DFT results

Task: estimate the r²SCAN+rVV10 result for GeNS3 [#148] (lattice parameters set to SnNS3 values) (remark: doubtful).
Answer: density of states within about 0.2 eV of the Fermi energy 0.246 states/eV per atom

Q: What does DFT (PBEsol) give for Mg3Cd2ZnTe6 (magnesium cadmium zinc telluride) [#115] (+1% strain applied along the [001] axis)?
A: The theoretical electronic band gap is 1.44 eV.

Task: estimate the r2SCAN meta-GGA result for La2YIn3S6 (lanthanum yttrium indium sulfide) [#12] ((010)-plane biaxial strain: +2.25%).
Answer: directionally averaged hole effective mass (harmonic mean) 0.387 m_0, ΔE vs. the undeformed cell 6.923 meV atom⁻¹ and average in-plane normal stress (+ tensile, − compressive) 1.772 GPa

Q: What does r2SCAN meta-GGA give for SrAuO2 (strontium gold oxide) [#12] (-0.5% strain applied along the [010] axis)?
A: The V/N is 15.8 Å³/atom.